Within SCAN, Rb3KC4O4 [Amm2] (remark: doubtful: it includes the strain energy of another functional's geometry) is found to have an excess enthalpy over a mechanical mixture of I4/mmm KCO and I4/mmm RbCO of 5.364 meV/atom.